Computed values

Compound & System & Theory & Remark & O K-edge onset energy relative to that of the same atom in the defect-free cell [eV] & E$_{centroid}$(with defect) − E$_{centroid}$(without defect) for the same atom's O K-edge absorption [eV] \\
\hline
a-InGaZnO$_{4}$ model prepared by cooling at 3 K/ps & O atom (neighbours Zn at 1.99 Å (which has 4 O), In at 2.04 Å (4 O), In at 2.10 Å (5 O); 2.31 Å from the defect) at an O vacancy (charge +2; the missing O was bonded to 2 In, 1 Ga and 1 Zn; nearest metals In at 2.3 Å, Zn at 2.4 Å, In at 2.4 Å, Ga at 2.7 Å and Zn at 3.2 Å) & LAK with a full core hole on r²SCAN geometries & such values missed their lab check; a learned potential made the glass & -1.08 & -0.18 \\
amorphous Ga2O3 & O atom (neighbours Ga at 1.91 Å (which has 4 O), Ga at 1.93 Å (5 O), Ga at 2.24 Å (5 O), Ga at 2.27 Å (5 O); 1.55 Å from the defect) at an O vacancy (charge +2; the missing O was bonded to 3 Ga; nearest metals Ga at 1.7 Å, Ga at 2.0 Å, Ga at 2.8 Å, Ga at 3.3 Å and Ga at 3.3 Å) & r²SCAN with half a core hole & such values missed their lab check; a learned potential made the glass; includes a lasting rearrangement of the glass & -0.79 & -1.09 \\